According to r²SCAN, orthorhombic La3Ni3Si7 (lanthanum nickel silicide) (Amm2) has a volumetric mass density of 5.75 g cm⁻³, a ΔE vs. competing phases of -3 meV atom⁻¹, a cohesive energy (E_coh) of 5.27 eV/atom and a Fermi-level density of states of 0.29 per eV per atom.
At the r²SCAN level, Ti2GeSi3 (C2) shows a volumetric mass density of 4.85 g cm⁻³, a ΔE vs. competing phases of 67 meV atom⁻¹, a cohesive energy (E_coh) of 5.01 eV/atom and a Fermi-level density of states of 0.36 per eV per atom.
According to r²SCAN+rVV10, orthorhombic Bi4O4I3Cl (Amm2) has a volumetric mass density of 7.75 g cm⁻³, a ΔE vs. competing phases of 12 meV atom⁻¹ and a cohesive energy (E_coh) of 3.46 eV/atom.
At the r²SCAN+rVV10 level, K2HfTe2Cl (P63/mmc) shows a volumetric mass density of 5.09 g cm⁻³, a ΔE vs. competing phases of 50 meV atom⁻¹, a cohesive energy (E_coh) of 3.91 eV/atom and a Fermi-level density of states of 0.21 per eV per atom.
At the r²SCAN level, cubic CaO2 (calcium oxide) (Pa-3) shows a volumetric mass density of 3.02 g cm⁻³, a ΔE vs. competing phases of 67 meV atom⁻¹ and a cohesive energy (E_coh) of 4.68 eV/atom. Experiment gives CaO2 (I4/mmm) a density of 3.23 g/cm³.
At the r²SCAN level, NaMgH3 (Pnma) shows a volumetric mass density of 1.52 g cm⁻³, a ΔE vs. competing phases of -16 meV atom⁻¹ and a cohesive energy (E_coh) of 2.26 eV/atom.
According to r²SCAN, trigonal MgSn2Sb3 (magnesium tin antimonide) (P-3m1) has a volumetric mass density of 6.21 g cm⁻³, a ΔE vs. competing phases of 110 meV atom⁻¹, a cohesive energy (E_coh) of 2.69 eV/atom and a Fermi-level density of states of 0.60 per eV per atom.
At the r²SCAN+rVV10 level, orthorhombic Na2CuSb (sodium copper antimonide) (Cmcm) shows a volumetric mass density of 4.01 g cm⁻³, a ΔE vs. competing phases of 36 meV atom⁻¹ and a cohesive energy (E_coh) of 2.65 eV/atom.
According to r²SCAN+rVV10, trigonal ordered Mg0.5Zn0.5Te (P3m1) has a volumetric mass density of 4.66 g cm⁻³, a ΔE vs. competing phases of 27 meV atom⁻¹ and a cohesive energy (E_coh) of 2.88 eV/atom.
According to r²SCAN+U, monoclinic KV4O9 (potassium vanadium oxide) (Pc) has a volumetric mass density of 3.24 g cm⁻³ and a ΔE vs. competing phases of 57 meV atom⁻¹.
According to r²SCAN, alpha-LiAlO2 (R-3m) has a volumetric mass density of 3.42 g cm⁻³, a ΔE vs. competing phases of -83 meV atom⁻¹ and a cohesive energy (E_coh) of 5.68 eV/atom. In the lab, it shows a density of 3.4 g/cm³ (α, theoretical density).
According to HSE06, orthorhombic PrBO3 (Pnma) has a volumetric mass density of 5.51 g cm⁻³ and a ΔE vs. competing phases of -84 meV atom⁻¹.